Calculated properties

crystal & system & functional & remark & result \\
\hline
amorphous HfO2 with 6.7 OH per nm² & reaction [C6H5O3P]H* + HfCl4 → [C6H5O3P]HfCl3* + HCl at a full inhibitor layer of phenylphosphonic acid (bound by PhPO3H2 + OH* → PC6H5O3* + H* + H2O; 3.3 per nm²), less one molecule per cell,, 1.19 nm² cell & r2SCAN+rVV10 & one patch of a glass that a learned potential made & Bader charge of the reacting H atom at the transition state 0.47 e; Bader charge of the reacting O atom at the transition state -1.50 e; Bader charge of the reacting Hf atom at the transition state 2.57 e; Bader charge of the reacting Cl atom at the transition state -0.52 e \\
Si$_3$N$_4$ (amorphous, 4.3 F and 4.3 NH per nm² of surface) & reaction N-H* + Hf(OtBu)4 → N-Hf(OtBu)3* + tBuOH (Hf(OtBu)4 = tetrakis(tert-butoxo)hafnium), simulation cell cross-section 1.16 nm² & r2SCAN+rVV10 & crowded by its periodic images; one patch of a glass that a learned potential made; the slab has a lower form & Bader charge of the reacting H atom at the transition state 0.56 e; Bader charge of the reacting Hf atom at the transition state 2.65 e; Bader charge of the reacting O atom at the transition state -1.22 e \\